First-principles data

SrAgSb in P63/mmc, (10-12) surface by the study of adsorption in HSE06+D4 (starting from r²SCAN's structures) → O adsorption energy (HSE06+D4) 0.23 eV
SrAgP(10-12) in P6_3/mmc by the study of adsorption in HSE06+D4 (starting from r²SCAN's structures) → O adsorption energy (HSE06+D4) -0.31 eV, S adsorption energy (HSE06+D4) -1.28 eV, oxygen adsorption energy minus sulfur adsorption energy using HSE06 with the D4 dispersion correction 0.97 eV
Sc2N in R-3m, (0001) surface by the study of adsorption in HSE06+D4 (starting from r²SCAN's structures) → O adsorption energy (HSE06+D4) -3.93 eV
ZrTi2Ni9(0001) in R-3m by the study of adsorption in HSE06+D4 (starting from r²SCAN's structures) → O adsorption energy (HSE06+D4) -1.12 eV, N adsorption energy (HSE06+D4) -0.43 eV, nitrogen adsorption energy minus oxygen adsorption energy using HSE06 with the D4 dispersion correction 0.70 eV
CaBe2P2(10-11) in P-3m1 by the study of adsorption in HSE06+D4 (starting from r²SCAN's structures) → O adsorption energy (HSE06+D4) -0.03 eV, S adsorption energy (HSE06+D4) -0.70 eV, oxygen adsorption energy minus sulfur adsorption energy using HSE06 with the D4 dispersion correction 0.666 eV
Cr3B2 in P4/mbm, (201) surface by the study of adsorption in HSE06+D4 (starting from r²SCAN's structures) → O adsorption energy (HSE06+D4) -1.80 eV, N adsorption energy (HSE06+D4) -1.60 eV, nitrogen adsorption energy minus oxygen adsorption energy using HSE06 with the D4 dispersion correction 0.20 eV
B6As in R-3m, (01-12) surface by the study of adsorption in HSE06+D4 (starting from r²SCAN's structures) → O adsorption energy (HSE06+D4) 0.44 eV, S adsorption energy (HSE06+D4) -1.82 eV, oxygen adsorption energy minus sulfur adsorption energy using HSE06 with the D4 dispersion correction 2.255 eV
ScSbSe3(001) in P2_1/m by the study of adsorption in HSE06+D4 (starting from r²SCAN+rVV10's structures) → O adsorption energy (HSE06+D4) 2.09 eV
ZrNb2C3 in Immm, (010) surface by the study of adsorption in HSE06+D4 (starting from r²SCAN's structures) → O adsorption energy (HSE06+D4) 0.08 eV
YMoB4 in Pbam, (211) surface by the study of adsorption in HSE06+D4 (starting from r²SCAN's structures) → O adsorption energy (HSE06+D4) -2.47 eV, S adsorption energy (HSE06+D4) -3.07 eV, oxygen adsorption energy minus sulfur adsorption energy using HSE06 with the D4 dispersion correction 0.599 eV
Nb2CuSi2(121) in Immm by the study of adsorption in HSE06+D4 (starting from r²SCAN's structures) → O adsorption energy (HSE06+D4) -1.02 eV
Nb4AlSnC2(0001) in P-6m2 by the study of adsorption in HSE06+D4 (starting from r²SCAN's structures) → O adsorption energy (HSE06+D4) -2.85 eV
Mg2CdTeSe2 in Cmc21, (110) surface by the study of adsorption in HSE06+D4 (starting from r²SCAN+rVV10's structures) → O adsorption energy (HSE06+D4) 1.01 eV, S adsorption energy (HSE06+D4) 0.27 eV, oxygen adsorption energy minus sulfur adsorption energy using HSE06 with the D4 dispersion correction 0.742 eV
columbite cadmium metaniobate(010) by the study of adsorption in HSE06+D4 (starting from r²SCAN's structures) → O adsorption energy (HSE06+D4) 2.90 eV
Ta6W3Re(10-2) in P2_1/m by the study of adsorption in HSE06+D4 (starting from r²SCAN's structures) → O adsorption energy (HSE06+D4) -2.64 eV
MgZnSe2 in P-4m2, (112) surface by the study of adsorption in HSE06+D4 (starting from r²SCAN+rVV10's structures) → O adsorption energy (HSE06+D4) 1.42 eV, S adsorption energy (HSE06+D4) 0.41 eV, oxygen adsorption energy minus sulfur adsorption energy using HSE06 with the D4 dispersion correction 1.015 eV
SrBe2P2(103) in I4/mmm by the study of adsorption in HSE06+D4 (starting from r²SCAN's structures) → O adsorption energy (HSE06+D4) -0.11 eV, S adsorption energy (HSE06+D4) -0.75 eV, oxygen adsorption energy minus sulfur adsorption energy using HSE06 with the D4 dispersion correction 0.644 eV
Sc3Rh2In3(10-10) in P-62m by the study of adsorption in HSE06+D4 (starting from r²SCAN's structures) → O adsorption energy (HSE06+D4) -1.92 eV
SrGa2Te2Se2(011) in Cccm by the study of adsorption in HSE06+D4 (starting from r²SCAN+rVV10's structures) → O adsorption energy (HSE06+D4) 1.12 eV, S adsorption energy (HSE06+D4) -0.02 eV, oxygen adsorption energy minus sulfur adsorption energy using HSE06 with the D4 dispersion correction 1.143 eV
Cu6TaNbTe8(001) in P-4m2 by the study of adsorption in HSE06+D4 (starting from r²SCAN+rVV10's structures) (remark: on one of two sides that nearly tie) → O adsorption energy (HSE06+D4) 1.35 eV, S adsorption energy (HSE06+D4) 0.36 eV, oxygen adsorption energy minus sulfur adsorption energy using HSE06 with the D4 dispersion correction 0.986 eV
Zr3TaC2N2 in R-3m, (01-18) surface by the study of adsorption in HSE06+D4 (starting from r²SCAN's structures) → O adsorption energy (HSE06+D4) -0.609 eV
Cd2GeP4 in Pnma, (001) surface by the study of adsorption in HSE06+D4 (starting from r²SCAN's structures) → O adsorption energy (HSE06+D4) -0.02 eV
InTi3N2(10-10) in P6_3/mmc by the study of adsorption in HSE06+D4 (starting from r²SCAN's structures) → O adsorption energy (HSE06+D4) -1.79 eV
wurtzite-kesterite Ag2ZnSiS4(010) by the study of adsorption in HSE06+D4 (starting from r²SCAN's structures) → O adsorption energy (HSE06+D4) 1.71 eV, S adsorption energy (HSE06+D4) 0.86 eV, oxygen adsorption energy minus sulfur adsorption energy using HSE06 with the D4 dispersion correction 0.852 eV
BeCdGe2P4(100) in I-4 by the study of adsorption in HSE06+D4 (starting from r²SCAN's structures) → O adsorption energy (HSE06+D4) -0.57 eV, S adsorption energy (HSE06+D4) -1.32 eV, oxygen adsorption energy minus sulfur adsorption energy using HSE06 with the D4 dispersion correction 0.75 eV
Nb3Tc(110) in Fm-3m by the study of adsorption in HSE06+D4 (starting from r²SCAN's structures) → O adsorption energy (HSE06+D4) -2.325 eV